First-principles data

crystal; case; method; remark; ΔE relative to the polar Pca2_1 phase [meV per formula unit]
HfO₂ in the antipolar Pbca structure, dual-substituted on the cation sublattice with 6.25% Sc and 6.25% V; stress-free, one quasi-random Hf28Sc2V2O64 cell; LDA; not checked against measurements; -12.8
ZrO₂ in the antipolar Pbca structure, dual-substituted on the cation sublattice with 12.5% Sc and 6.25% W; stress-free, one quasi-random Zr26Sc4W2O64 cell; PBEsol; not checked against measurements; -6.0
monoclinic (P21/c) HfO₂ with Y on 6.25% of cation sites and H on 3.12% of anion sites; stress-free, one quasi-random Hf30Y2O62H2 cell; LDA; not checked against measurements; -41.3
ZrO₂ in the antipolar Pbca structure, dual-substituted on the cation sublattice with 3.12% Si and 3.12% Ce; stress-free, one quasi-random Zr30SiCeO64 cell; r²SCAN+rVV10; not checked against measurements; 1.4
monoclinic (P21/c) ZrO₂ with Al on 6.25% of cation sites and Cl on 3.12% of anion sites; stress-free, one quasi-random Zr30Al2O62Cl2 cell; HSE06 on r²SCAN+rVV10 geometries; not checked against measurements; -56.1
antipolar orthorhombic ZrO₂ (space group Pbca) in which vanadium substitutes for 12.5% of the cations and nitrogen for 6.25% of the anions; stress-free, one quasi-random Zr28V4O60N4 cell; r2SCAN; "not checked against measurements; the polar phase is strongly distorted; a more distorted form of the stress-free polar phase is lower"; 40.1
monoclinic (P21/c) Hf0.25Zr0.75O2 with Si on 6.25% of the cation sites; stress-free, one quasi-random Zr23Hf7Si2O64 cell; PBEsol; "not checked against measurements; a more distorted form of the stress-free polar phase is lower"; -43.9
P21/c ZrO₂ co-doped with 6.25% La and 6.25% Sc on the cation sublattice, charge-compensated by vacancies on 3.12% of O sites; stress-free, one quasi-random Zr28La2Sc2O62 cell; r²SCAN+rVV10; "not checked against measurements; a more distorted form of the stress-free polar phase is lower"; -17.9